Simulation summary

crystal, space group, case, theory, result, experimental value
ZrSnSi2O8, No. 119, on the lattice of SnGeSi2O8, PBEsol, calculated Eg 3.68 eV, -
ZrHf, No. 166, at 3 GPa, PET-OMat-S (machine-learned potential), atomic volume 22.1 Å^3/atom, -
Ni4CaO6, No. 63, -, r2SCAN, maximum site-projected spin moment 1.370 μB, -
Al2LuLaO6, No. 164, -, revTPSS, CBM effective mass 0.38 m0, -
Sn4S7Se, No. 6, -, PET-OMAD-S+D3(BJ) (machine-learned potential), atomic volume 21.5 Å^3/atom, -
wurtzite beryllium telluride, No. 186, -, GW (G0W0@PBEsol), calculated minimum direct band gap 3.751 eV, BeTe (F-43m): smallest direct gap = 4.1 eV (298 K)
PtHfS4, No. 10, -, PET-MAD-S 1.6+D3(BJ) (machine-learned potential), lowest ω_opt(Γ) (< 0 if imaginary) -27.59 cm⁻¹, -
BiSbI6, -, "nanosheet, -2% uniaxial strain along a shortest lattice vector", HSE06, valence band maximum below the vacuum level 6.82 eV, -
PbZrSr2O6, No. 123, -, PBE, lowest ω_opt(Γ) (< 0 if imaginary) -89.87 cm⁻¹, -
CrLa2N2O2, No. 187, at 3 GPa, PBEsol, calculated Eg 0.00 eV, -
AlPtMo3Nb3, No. 25, -, PBEsol, a-axis length 5.011 Å; unit-cell parameter b 5.044 Å; unit-cell parameter c 5.043 Å; density ρ 10.27 g/cm³; mean nearest-neighbour (NN) spacing 2.572 Å; shortest center-to-vertex distance in the Nb coordination polyhedron 2.506 Å, -
HgY, No. 221, -, MACE-MPA-0 (machine-learned potential), shear modulus (VRH average) 23.63 GPa; modulus of elasticity (Hill average) 62.99 GPa; elastic stiffness constant C11 83.21 GPa; elastic stiffness constant C12 52.50 GPa; elastic stiffness constant C44 31.56 GPa; Poisson's ratio νH in the Hill approximation 0.333, -